Q: What does LDA give for tetragonal MgInAlTe₄ (magnesium indium aluminum telluride) (I4̄) (remark: without LO-TO splitting)?
A: The highest zone-center phonon frequency is 332 cm⁻¹.

Task: estimate the rVV10 result for VFeCo6 (P-6m2) (remark: doubtful).
Answer: formation energy -0.04 eV per atom

Task: estimate the GLLB-SC result for monoclinic Cu1 Ga1 S1 Te1 (Cc) (+1% isotropic strain within the (001) plane).
Answer: calculated smallest direct gap 1.385 eV

Task: estimate the HSE06 result for Ba3LiMg4 (P4/mmm) (remark: doubtful: it includes the strain energy of another functional's geometry).
Answer: formation energy -0.02 eV per atom

Q: What does r2SCAN give for cubic Hf-Ni-Hg compound HfNi₄Hg (F4̄3m)?
A: The density is 12.89 g/cm³, the mean distance to the nearest neighbour is 2.545 Å, the lattice constant a is 6.814 Å and the mean distance from the Hg site to its 16 nearest neighbours is 2.856 Å.

Q: What does PBEsol give for tetragonal Fe4 Mn1 Ni2 Pt4 Ru1 (P4mm)?
A: The density of states within about 0.4 eV of the Fermi level is 1.035 states/eV per atom, the spin polarisation near the Fermi level is -21.61 % and the largest spin moment on one atom is 3.341 μB.

Task: estimate the PBEsol result for rhombohedral LiCa₂AgCl₆ (lithium calcium silver chloride) (R3).
Answer: volume 23.7 Å³ per atom

Experiment gives Ar (Fm-3m) an electron mass of 0.45 m_e (solid, from Wannier series of methyl iodide impurity, impurity absorption spectra).
Task: estimate the MGGAC result for fcc Ar (Fm3̄m).
Answer: mean electron effective mass 0.58 electron masses

Task: estimate the r2SCAN result for hexagonal Ti₄InAs₃ (titanium indium arsenide) (P6₃/mmc).
Answer: volume 18.4 Å³ per atom

Q: What does MACE-MPA-0 (machine-learned potential) give for orthorhombic Al3 As3 In1 Sb1 (Pmm2) (remark: without LO-TO splitting)?
A: The highest zone-center phonon frequency is 327 cm⁻¹.

Q: What does HSE06 give for Cu3NbSe3Te (R3m)?
A: The volume is 24.4 Å³ per atom.

Task: estimate the PBEsol result for orthorhombic Au₂CuAlTe₄ (gold copper aluminum telluride) (Aem2) (at 0.5 gigapascals).
Answer: density of states within about 0.4 eV of the Fermi level 0.509 states/eV per atom